Simulation summary

Formula & System & Method & Remark & Result \\
\hline
clean GaN(0001) surface with gallium adatoms in a (2×2) arrangement & reaction PH3(g) → PH2* + H* (dissociative adsorption; PH2 goes to the Ga rest atom and H to the Ga adatom) at an adatom and the nearest rest atom (bare Ga and bare Ga), lateral cell area of 1.05 nm² & transition-state theory on RPBE//r²SCAN+rVV10 & r2SCAN+rVV10 missed its lab check on barriers & log10 of the reaction rate per free site in s⁻¹ from the gas at 1 Torr and 700 °C 0.9; log10 of the reaction rate per free site in s⁻¹ from the gas at 1 Torr and 900 °C 1.2; log10 of the reaction rate per free site in s⁻¹ from the gas at 1 Torr and 1100 °C 1.4; base-10 logarithm of the rate constant (s⁻¹) at 700 °C, with the adsorbed state as the initial state 9.9; base-10 logarithm of the rate constant (s⁻¹) at 900 °C, with the adsorbed state as the initial state 10.4 \\
otherwise H-covered Si(001)-2×1, with one Ge atom just under the site & reaction SiH2Cl2(g) → SiH2Cl* + Cl* (dissociative adsorption) at the two atoms of one dimer (bare Si and bare Si), 2.36 nm² cell & transition-state theory on rev-vdW-DF2//r²SCAN+rVV10 & r2SCAN+rVV10 missed its lab check on barriers & log10 of the reaction rate per free site in s⁻¹ from the gas at 1 Torr and 400 °C 2.8; log10 of the reaction rate per free site in s⁻¹ from the gas at 1 Torr and 600 °C 2.5; log10 of the reaction rate per free site in s⁻¹ from the gas at 1 Torr and 800 °C 2.4; log10 of the reaction rate per free site in s⁻¹ from the gas at 1 Torr and 1000 °C 2.3; base-10 logarithm of the rate constant (s⁻¹) at 400 °C, with the adsorbed state as the initial state 11.2; base-10 logarithm of the rate constant (s⁻¹) at 600 °C, with the adsorbed state as the initial state 11.3 \\
otherwise H-covered GaN(0001), with one Sc atom in the nearest like top site that isn't bonded to the site & reaction NH3(g) + CH3* → NH2* + CH4(g) (exchange with a surface group; the molecule's H atom bonds to the surface group's C atom, and the rest of the molecule stays on the surface) at a surface Ga atom, H on three top atoms in four, a neighbouring Ga bears H, 1.05 nm² cell & transition-state theory on HSE06-D3(BJ)//r²SCAN+rVV10 & not checked against measurements; the barrier may be largely the molecule's release from another site; the surface rearranged as it relaxed & log10 of the reaction rate per free site in s⁻¹ from the gas at 1 Torr and 700 °C -0.8; log10 of the reaction rate per free site in s⁻¹ from the gas at 1 Torr and 900 °C -0.3; log10 of the reaction rate per free site in s⁻¹ from the gas at 1 Torr and 1100 °C 0.1; base-10 logarithm of the rate constant (s⁻¹) at 700 °C, with the adsorbed state as the initial state 5.0; base-10 logarithm of the rate constant (s⁻¹) at 900 °C, with the adsorbed state as the initial state 6.4; base-10 logarithm of the rate constant (s⁻¹) at 1100 °C, with the adsorbed state as the initial state 7.4 \\
α-cristobalite SiO2(101) surface with 4.9 single silanols/nm² & etch step (*O)3Si(CF3) + HCl(g) → (*O)3SiCl + CHF3(g) (HCl replacing CF3), 1.63 nm² slab model & transition-state theory on RPBE//r²SCAN+rVV10 & r2SCAN+rVV10 missed its lab check on barriers & log10 of the reaction rate per free site in s⁻¹ from the gas phase at 1 Torr and 25 °C -43.6; log10 of the reaction rate per free site in s⁻¹ from the gas phase at 1 Torr and 250 °C -23.6; log10 of the reaction rate per free site in s⁻¹ from the gas phase at 1 Torr and 600 °C -12.8 \\
β-Si3N4(0001) terminated with 6.0 NH2 and 6.0 NH groups per nm² & reaction N-H* + SiH2I2 → N-SiHI2* + H2 (first ligand exchange), lateral cell size 1.50 nm² & transition-state theory on RPBE//r²SCAN+rVV10 & r2SCAN+rVV10 missed its lab check on barriers & log10 of the reaction rate per free site (s⁻¹) from the gas phase at 1 Torr and 100 °C -22.3; log10 of the reaction rate per free site (s⁻¹) from the gas phase at 1 Torr and 200 °C -17.7; log10 of the reaction rate per free site (s⁻¹) from the gas phase at 1 Torr and 300 °C -14.6; log10 of the reaction rate per free site (s⁻¹) from the gas phase at 1 Torr and 400 °C -12.4 \\
Ge(100)-(2×1), with one OH and one H on each dimer, and every OH on the same side of the row & reaction O-H* + BCl3 → O-BCl2* + HCl (first ligand exchange), 1.28 nm² cell & transition-state theory on rev-vdW-DF2//r²SCAN+rVV10 & r2SCAN+rVV10 missed its lab check on barriers & log10 of the reaction rate per free site in s⁻¹ from the gas at 1 Torr and 400 °C 4.2; base-10 logarithm of the rate constant (s⁻¹) at 100 °C, with the adsorbed state as the initial state 1.5; base-10 logarithm of the rate constant (s⁻¹) at 200 °C, with the adsorbed state as the initial state 4.0; base-10 logarithm of the rate constant (s⁻¹) at 300 °C, with the adsorbed state as the initial state 5.7; base-10 logarithm of the rate constant (s⁻¹) at 400 °C, with the adsorbed state as the initial state 6.8 \\
Si(111) covered by 1 ML H (one per top Si atom) & etch step (*Si)GeI3 + H(g) → *Si• + GeHI3(g) (H• breaking the last Ge-Si back bond, from the Ge side), A = 1.15 nm² per surface cell & transition-state theory on HSE06-D3(BJ)//r²SCAN+rVV10 & this method missed its lab check on barriers; semilocal DFT tends to lower or remove radicals' barriers & log10 of the reaction rate per free site (s⁻¹) from the gas at 1 Torr and 25 °C 1.4; log10 of the reaction rate per free site (s⁻¹) from the gas at 1 Torr and 250 °C 3.1; log10 of the reaction rate per free site (s⁻¹) from the gas at 1 Torr and 600 °C 4.0 \\
Cl-terminated Si(001)-(2×1) with one subsurface C atom directly below the reaction site & reaction SiCl2(g) + Cl* → SiCl3* (insertion in a surface bond) at a surface Si atom, lateral cell area of 2.36 nm² & transition-state theory on r²SCAN+rVV10 & not checked against measurements & log10 of the reaction rate per free site in s⁻¹ from the gas at 1 Torr and 400 °C 0.5; log10 of the reaction rate per free site in s⁻¹ from the gas at 1 Torr and 600 °C 0.7; log10 of the reaction rate per free site in s⁻¹ from the gas at 1 Torr and 800 °C 0.8; log10 of the reaction rate per free site in s⁻¹ from the gas at 1 Torr and 1000 °C 1.0; base-10 logarithm of the rate constant (s⁻¹) at 400 °C, with the adsorbed state as the initial state 9.2; base-10 logarithm of the rate constant (s⁻¹) at 600 °C, with the adsorbed state as the initial state 9.7 \\
Mo(110), with half a layer of O in threefold hollows (2×1) & reaction H2O → OH* + H* (dissociative adsorption), 1.12 nm² cell & transition-state theory on RPBE//r²SCAN+rVV10 & r2SCAN+rVV10 missed its lab check on barriers & log10 of the reaction rate per free site in s⁻¹ from the gas at 1 Torr and 400 °C -0.3 \\
bare anatase TiO2(101) & etch step PF3(g) → F (on 1 Ti) + PF2 (on 1 O and 1 Ti) (PF3 breaking its P-F bond), 1.16 nm² cell & transition-state theory on rev-vdW-DF2//r²SCAN+rVV10 & not checked against measurements & log10 of the reaction rate per free site in s⁻¹ from the gas phase at 1 Torr and 25 °C -4.9; log10 of the reaction rate per free site in s⁻¹ from the gas phase at 1 Torr and 250 °C -2.3; log10 of the reaction rate per free site in s⁻¹ from the gas phase at 1 Torr and 600 °C -0.7; log10 of the forward rate constant (s⁻¹) at 25 °C, starting from the adsorbed reactant -0.1; log10 of the forward rate constant (s⁻¹) at 250 °C, starting from the adsorbed reactant 4.9; log10 of the forward rate constant (s⁻¹) at 600 °C, starting from the adsorbed reactant 7.6 \\
clean (0001) face of α-phase Al2O3 & etch step Br2(g) → Br (on 1 Al) + Br (on 1 O) (Br2 breaking its Br-Br bond), 1.37 nm² slab model & transition-state theory on rev-vdW-DF2//r²SCAN+rVV10 & not checked against measurements & log10 of the reaction rate per free site in s⁻¹ from the gas phase at 1 Torr and 600 °C 3.8; log10 of the forward rate constant (s⁻¹) at 25 °C, starting from the adsorbed reactant 5.7; log10 of the forward rate constant (s⁻¹) at 250 °C, starting from the adsorbed reactant 8.6; log10 of the forward rate constant (s⁻¹) at 600 °C, starting from the adsorbed reactant 10.1 \\
fluorinated β-Ga2O3(010), with 2.9 terminal F and 8.7 bridging F per nm² & etch step *GaF3 + HF(g) → *GaF3-F + H (on 1 O) (HF splitting its H-F bond), 1.37 nm² slab model & transition-state theory on HSE06-D3(BJ)//r²SCAN+rVV10 & not checked against measurements; the surface is metastable, as it has a lower form & log10 of the reaction rate per free site in s⁻¹ from the gas phase at 1 Torr and 600 °C 2.9; log10 of the forward rate constant (s⁻¹) at 25 °C, starting from the adsorbed reactant -4.7; log10 of the forward rate constant (s⁻¹) at 250 °C, starting from the adsorbed reactant 3.0; log10 of the forward rate constant (s⁻¹) at 600 °C, starting from the adsorbed reactant 7.1 \\